DFT results

Within ωB97X-D3(BJ), the gas-phase ligand exchange Cu(acac)2 + AlH(CH3)2 → CuH(acac) + Al(acac)(CH3)2 (acac: acetylacetonate) is found to have a length of the newly formed Cu–H bond in the first product of 1.50 Å, a Mayer bond order (MBO) of the newly formed Cu–H bond in the first product of 0.94, a Cu Hirshfeld charge (first product) of 0.52 e, a r_Al–O (new bond in product 2) of 1.85 Å, a Mayer bond index for the Al-O bond formed in the second product of 1.34 and a Hirshfeld charge of the aluminum atom in the second product of 0.50 e.
Within PBEsol, an O vacancy in a stack of monoclinic HfO2(010) between Pt(111) electrodes (2.1 Å from the electrode's outer plane at interface 2, at a site bonded to 3 Hf + 1 Pt, 9.4×10¹³ per cm²) (remark: one site in one model) is found to have a number of electrons transferred from the defect to the electrode (Bader) of 0.78.
Within r2SCAN-D4//ωB97X-D3(BJ), the gas-phase ligand exchange SiF4 + SiH2Cl2 → SiClF3 + SiH2ClF (remark: not checked against measurements) is found to have an enthalpy of reaction at 298 K of 10.2 kJ/mol.
Within r2SCAN+rVV10, polar Pca2₁ Hf0.5Zr0.5O2 containing Ni on 9.38% of cation sites together with compensating O-site vacancies on 4.69% of O sites (cell and ions relaxed to zero stress, single Zr15Hf14Ni3O61 SQS cell) is found to have an effective CN of O of 3.4 and a mean bond length at O sites of 2.121 Å.
The reaction Ga* + 3 F* + 2 H2(g) → Ga vacancy + GaH2F(g) + 2 HF(g) at a top Ga atom (originally bonded to 3 F and 2 O) on surface-fluorinated β-Ga2O3(010), 11.6 F nm⁻² (1.37 nm² supercell) was studied in HSE06-D3(BJ)//r2SCAN+rVV10 (remark: r2SCAN+rVV10 missed its lab check on which materials etch; the surface is metastable, as it has a lower form), where its overall ΔE per removed atom equals 5.12 eV.
SiH4 on AlN(10-10) where each outermost Al holds one OH and each outermost N holds one H (coverage 1.08 × 10¹⁴ cm⁻², molecular state) was studied in r2SCAN+rVV10 (remark: the surface is metastable, as it has a lower form), where its surface deformation energy equals 0.01 eV, its ΔE_def of the adsorbate equals 0.00 eV, its interaction energy of the deformed adsorbate and surface equals -0.32 eV, its non-local dispersion part of the adsorption energy equals -0.16 eV, its change in zero-point energy upon adsorption equals 0.05 eV and its highest harmonic vibrational frequency of the adsorbate equals 2240 cm⁻¹.
Within HSE06 on r2SCAN+rVV10 geometries, a 4-layer stack of InSe in AbbA CaaC AbbA BaaB stacking (anion positions in capital letters, lowest atomic plane first) (remark: not checked against measurements) is found to have a VB maximum position w.r.t. the vacuum above the slab (at 0.11 of the Γ→K segment) of -5.933 eV, a fraction of the VBM probability density in layer 1 from the bottom of 15 %, a fraction of the VBM probability density in layer 2 from the bottom of 38 %, a fraction of the VBM probability density in layer 3 from the bottom of 34 %, a fraction of the VBM probability density in layer 4 from the bottom of 13 % and a zone-center conduction-band minimum (CBM) measured from the upper-surface vacuum level of -4.419 eV.
Within ωB97M-V/C-PCM//B3LYP-D4 with no outer waters, the equilibrium in water between reactants [Ge(OH)5]⁻ + C2H4O2 and products [Ge(C2H3O2)(OH)4]⁻ + H2O (ligand, in any protonation state: acetate) (remark: not checked against measurements, and ωB97M-V/SMD's mean absolute error on binding constants is 8.1 log units) is found to have a log K value for the reaction at 25 °C of 6.2.
polar Pca2₁ ZrO2 containing La on 6.25% of cation sites together with compensating O-site vacancies on 1.56% of O sites (film orientation (111), 0% biaxial strain, Zr30La2O63 simulation cell, one quasi-random structure) was studied in LDA (remark: not checked against measurements), where its a-axis lattice parameter equals 5.235 Å, its unit-cell edge b equals 5.042 Å and its c equals 5.082 Å.
Within LAK ΔSCF on r2SCAN geometries, a Ru atom (bonded to 9 Ru at 2.54 to 2.75 Å and 1 Hf at 2.69 Å; in the electrode's outer plane) in a stack of HfO2 (amorphous) between the (0001) faces of two ruthenium electrodes (remark: atoms' shifts narrowly missed their lab check; one small model of the interface; the stack has a lower, rebuilt form) is found to have a Ru 3d chemical shift with respect to RuO4 vapour (solid's binding energy from the Fermi level, vapour's from the vacuum level) of -15.76 eV and an EB(Ru 3d) − mean EB(Ru 3d, electrode interior) of -0.52 eV.
the gas-phase dissociation Sn(OMe) → Sn + OCH3 was studied in r2SCAN-D4//ωB97X-D3(BJ) (remark: not checked against measurements; an atom's spin-orbit lowering may be too small), where its bond dissociation energy (BDE) at 0 K equals 3.05 eV.
Within rev-vdW-DF2//r2SCAN+rVV10, the reaction O-H* + Ru(PhEt)(Et-chd) → O-Ru(Et-chd)(PhEt·H)* (Ru(PhEt)(Et-chd) = (1-ethyl-1,4-cyclohexadiene)(ethylbenzene)ruthenium) on amorphous SiO2 surface with an OH density of 4.1 nm⁻² (surface cell area 1.45 nm²) (remark: r2SCAN+rVV10 missed its lab check on barriers; a lower path may exist; an approximate top, which may be no true saddle; one patch of a glass that a learned potential made; the adsorbed and transition states count from slightly different forms of the surface; the slab has a lower form) is found to have an activation energy Ea referenced to the adsorbed state of 1.16 eV.
outdiffusion of hydrogen at the CoSi2(111) surface with Si termination (the most weakly bound atom of an adsorbed layer of 10.1 H atoms/nm² (5 per cell), with the others left on the surface, from its most stable site 2.58 to 5.16 Å deep to that up to 2.58 Å deep, no tunneling) was studied in RPBE + harmonic transition-state theory on rescaled rev-vdW-DF2 geometries and vibrations (remark: not checked against measurements; the thin clean slab is slightly more stable with its upper planes slid), where its common logarithm of the first-order rate constant (s⁻¹) at 200 °C equals 10.4, its common logarithm of the first-order rate constant (s⁻¹) at 300 °C equals 10.9 and its common logarithm of the first-order rate constant (s⁻¹) at 400 °C equals 11.2.
A surface Ti atom (bonded to 5 N, and to C of the adsorbate; 0.2 Å above the adsorbate-free surface's top heavy atom) beside intact adsorbed tricarbonyl(1,3-cyclohexadiene)ruthenium on clean (100) surface of TiN (θ = 0.86 nm⁻²) was studied in PBEsol ΔSCF on r2SCAN+rVV10 geometries (remark: its lab check passed, but had no case like this), where its Ti 2p3/2 CLS relative to the substrate component equals -0.01 eV.
Within DD-PBE0 on HSE06 geometries, Sn on the Hf site in baddeleyite-type hafnia (charge +1, spin 1/2, about C1 symmetry, nucleus: O with 3 Hf at 2.04 to 2.20 Å, 2.65 Å from the atom with the most spin) is found to have an isotropic ¹⁷O hyperfine constant A_iso of -13.7 MHz, a ¹⁷O anisotropic HFCC A_aniso (A∥ = A_iso + 2A_aniso) of -15.4 MHz, a ¹⁷O quadrupole coupling constant of -2.04 MHz and an atomic spin population (Voronoi partitioning) of 0.090 electrons.
Within r2SCAN, a self-supporting film (orientation (10-10), thickness 1.17 nm) of hexagonal ruthenium (Ru) (P6_3/mmc, no. 194) ([0001] transport at 300 K, ordered oxygen adlayer of 8.7 atoms per nm² on top of a slab of 10 atomic layers, each face cut at a plane of ruthenium 0.78 Å above the next plane) (remark: not checked against measurements; magnetic here, unlike the bulk, perhaps spuriously; functionals differ widely on its moments) is found to have a Sharvin conductance per unit width with EF shifted by -0.2 eV of 13.1 G₀/nm, a Sharvin conductance per unit width with EF shifted by -0.1 eV of 13.6 G₀/nm, a Sharvin conductance per unit width with EF shifted by +0.1 eV of 12.1 G₀/nm and a Sharvin conductance per unit width with EF shifted by +0.2 eV of 12.3 G₀/nm.
bcc W(100) with 8.1 N atoms per nm², deposited at random and annealed (mean of 2 samples, 161 Å² surface cell) was studied in r2SCAN (remark: the bare face reconstructs in this cell), where its mean W-N bond length between added atoms and substrate equals 2.13 Å.
a neutral Zr atom interacting with a neutral Pd atom in vacuum (zero of energy at infinitely separated atoms, lowest electronic state obtained) was studied in scalar-relativistic MP2 (remark: not checked against measurements; less sure, as one determinant describes the pair poorly), where its E_int at R = 2.2 Å equals -2.725 eV.
Within r2SCAN+rVV10, graphene-supported Sn_3 cluster (most stable three-dimensional or standing geometry) (remark: the heaped form may be barely stable, or a saddle) is found to have a shortest Sn-Sn internuclear distance in the cluster of 2.83 Å, a shortest bond length to surface C of 3.64 Å, a Σq_Bader over the cluster atoms of 0.04 e, a Σm_Hirshfeld over the cluster atoms (spin only) of 1.9 μB and an adhesion energy relative to the free cluster frozen in its supported geometry (positive = bound) of 0.38 eV.
Within B2GP-PLYP-D3(BJ)//ωB97X-D3(BJ), the gas-phase dissociation GeMe3(NCO) → GeMe2(NCO) + CH3 (remark: not checked against measurements) is found to have a bond dissociation energy (BDE) at 0 K of 3.39 eV.
H migration by the interstitial mechanism in TaB2 (P6/mmm) (no tunneling, in the slowest direction, along [001]) was studied in RPBE + harmonic transition-state theory on rescaled r2SCAN geometries and vibrations (remark: not checked against measurements; the real crystal is probably full of vacancies, unlike this ideal one; most of the impurity would be trapped at vacancies, so a measured diffusivity would be lower), where its log10 of the diffusion coefficient in m²/s at 100 °C equals -20.9, its log10 of the diffusion coefficient in m²/s at 400 °C equals -14.2, its log10 of the diffusion coefficient in m²/s at 800 °C equals -11.0, its activation energy for diffusion from the Arrhenius slope at 400 °C equals 1.13 eV and its log10 D0 (D0 in m²/s, T = 400 °C) equals -5.7.
Within LC-ωPBE-D3(BJ)/SMD//B3LYP-D4, HF-induced Si–O scission of Si(NHSiH3)(OSiH3)(OH)-OSiH3 (SiON cluster model) in water (microsolvated by 3 extra waters, 1 mol/L etchant, associative route) (remark: this method missed its lab check) is found to have a Gibbs free energy of the reactant complex relative to the separated reactants at 25 °C of 27.2 kJ/mol, a free energy of the Si–F bond-forming transition state TS1 relative to the isolated reactants at 25 °C of 56.9 kJ/mol, a G(first intermediate, adduct) − G(separated reactants) at 25 °C of 50.3 kJ/mol, a second-intermediate free energy referenced to the free reactants (adduct, 25 °C) of 44.1 kJ/mol, a free energy of adduct intermediate IM3 with respect to the isolated reactants at 25 °C of 45.5 kJ/mol and a free energy of the product complex with respect to the isolated reactants at 25 °C of 21.8 kJ/mol.
Within r2SCAN+rVV10, one H2 molecule in porous OSG low-k dielectric (SiCOH) with Si:CH3 = 3:2 (represented by Si27C18O45H54) (energetically preferred site in one glass model, centered 2.8 Å from the nearest atom of the unperturbed network, closest approach H–H at 2.78 Å) (remark: not checked against measurements; the glass is a bond-switching model) is found to have an energy of solution from the gas phase (negative if energetically favourable) of -0.09 eV and a ΔZPE of dissolution of 0.04 eV.
Within PBE0-D3(BJ)//ωB97X-D3(BJ), the gas-phase dissociative electron attachment e⁻ + TaH2F2 → TaHF2 + H⁻ (remark: not checked against measurements; a ground state's spin is unsure) is found to have a thermochemical onset at 0 K of 2.34 eV.